[r²SCAN] BaPt2Zn5 [Immm]: electrons per atom (filled shells, Ba 5p) = 6.0, band centre from the Fermi level (filled shells, Ba 5p) = -13.89 eV, electrons per atom (filled shells, Pt 5d) = 9.4, band centre from the Fermi level (filled shells, Pt 5d) = -3.56 eV, electrons per atom (filled shells, Zn 3d) = 10, band centre from the Fermi level (filled shells, Zn 3d) = -7.40 eV
[r²SCAN shifted to the HSE06 gap] F₉NaNp₂ [Pnma]: refractive index at 589 nm (along a) = 1.64, refractive index at 589 nm (along b) = 1.62, refractive index at 589 nm (along c) = 1.61
[r²SCAN] BiInO₆Pt [P4₂nm]: electrons per atom (filled shells, In 5s) = 0.5, band centre from the Fermi level (filled shells, In 5s) = -5.88 eV, electrons per atom (filled shells, In 5p) = 0.7, band centre from the Fermi level (filled shells, In 5p) = -4.18 eV, electrons per atom (filled shells, O 2p) = 4.9, band centre from the Fermi level (filled shells, O 2p) = -3.37 eV
[r²SCAN+U] Mg14CoCrO16 [P4/mmm]: states at the Fermi level per eV per atom of its element (Co 3d) = 1.04, states at the Fermi level per eV per atom of its element (Cr 3d) = 0.21, states at the Fermi level per eV per atom of its element (O 2p) = 0.008
[r²SCAN] α-elemental tin [Fd-3m]: bulk over shear modulus = 1.67, longitudinal sound speed = 3.72 km/s, transverse sound speed = 2.15 km/s, mean sound speed = 2.39 km/s, Debye temperature = 216 K, minimum lattice thermal conductivity = 0.41 W/(m K) [experimental value: Debye temperature = 210 K (gray, calorimetric, low-temperature limit); Sn (I41/amd): transverse speed of sound = 1670 m/s (298 K, rolled); Sn (phase not stated): longitudinal speed of sound = 3.32 km/s (bulk (plate) velocity)]
[r²SCAN] Ta4CoCu [P4/mcc]: interband ε2 (3 eV) = 16, interband ε2 (5 eV) = 13
[HSE06] H₃NiRb [P6₃/mmc]: theoretical band gap = 2.9 eV
[r²SCAN] Cu₃Mn [I4/mmm]: electrons per atom (filled shells, Mn 3d) = 5.6, band centre from the Fermi level (filled shells, Mn 3d) = -3.27 eV, electrons per atom (filled shells, Cu 3d) = 9.8, band centre from the Fermi level (filled shells, Cu 3d) = -3.27 eV
[r²SCAN] CoPV [Pnma]: elastic constant (C44) = 148 GPa, elastic constant (C55) = 155 GPa, elastic constant (C66) = 161 GPa
[r²SCAN] Ag₃Te [Pm-3m]: electrons per atom (filled shells, Ag 4d) = 9.9, band centre from the Fermi level (filled shells, Ag 4d) = -4.87 eV, electrons per atom (filled shells, Te 5s) = 1.9, band centre from the Fermi level (filled shells, Te 5s) = -12.02 eV, electrons per atom (filled shells, Te 5p) = 4.7, band centre from the Fermi level (filled shells, Te 5p) = -3.91 eV
[r²SCAN] AlBa₂Pd₂ [C2/c]: field gradient Vzz (Ba) = -11.3 ×10²¹ V/m², field gradient's asymmetry (Ba) = 0.79, quadrupole coupling size (Ba) = 64.4 MHz, highest NQR line (Ba) = 35.3 MHz, field gradient Vzz (Pd) = 10.6 ×10²¹ V/m², field gradient's asymmetry (Pd) = 0.38
[r²SCAN] Cu₂LaSbSn [P4/nmm]: absorption of a small sphere in water (400 to 700 nm) = 14 μm²/μm³, absorption of a small sphere in water (700 to 1350 nm) = 5.3 μm²/μm³
[r²SCAN] CuInNiY [F-43m]: electrons per atom (filled shells, Y 4d) = 2.4, band centre from the Fermi level (filled shells, Y 4d) = -2.40 eV, electrons per atom (filled shells, Ni 3d) = 8.9, band centre from the Fermi level (filled shells, Ni 3d) = -1.45 eV, electrons per atom (filled shells, Cu 3d) = 9.7, band centre from the Fermi level (filled shells, Cu 3d) = -3.20 eV
[r²SCAN+rVV10] C₁₈H₂₄N₂O₄Pd [P-1]: volume = 9 Å³ per atom
[r²SCAN] NaO₈PrSe₂ [P-1] (remark: 4f levels left out): gap slope with pressure = 15.8 meV/GPa, theoretical gap slope with log volume = -0.85 eV, theoretical least direct gap slope with log volume = -2.27 eV, hydrostatic bulk modulus = 53.9 GPa
[r²SCAN+rVV10] Ba₂Br₈Pa [C2/m]: energy above hull = 107 meV/atom, cohesive energy = 4.16 eV/atom, density = 4.33 g/cm³, formation energy with spin-orbit coupling = -2.051 eV/atom
[r²SCAN] Pt₂Sr₄Zn₃ [C2/m]: formation energy = -0.5 eV per atom
[r²SCAN] CsIrO₁₂P₄ [P2₁]: energy above hull = 0.0 meV/atom, cohesive energy = 5.17 eV/atom, density = 4.12 g/cm³, formation energy with spin-orbit coupling = -2.096 eV/atom
[r²SCAN with spin–orbit coupling] C₅H₅NOS [Pna2₁]: valence spin splitting = 0.00 meV, conduction spin splitting = 0.00 meV
[r²SCAN] BeS [P42/mnm]: r2SCAN gap without the coupling = 3.73 eV [experimental value: BeS (F-43m): band gap = 5.5 eV]
[r²SCAN] AlRuSc₄ [C2/c]: interband ε2 (3 eV) = 13, interband ε2 (5 eV) = 7.0
[r²SCAN] AuGaNSr₂ [P2₁/m]: density = 6.42 g/cm³
[r²SCAN] ErPdTl [P-62m]: electrons per atom (filled shells, Tl 6p) = 2.2, band centre from the Fermi level (filled shells, Tl 6p) = -2.36 eV
[r²SCAN] GaHfRh [P-62m]: elastic constant (C11) = 260 GPa, elastic constant (C12) = 135 GPa, elastic constant (C13) = 157 GPa, elastic constant (C33) = 151 GPa, elastic constant (C44) = 81.8 GPa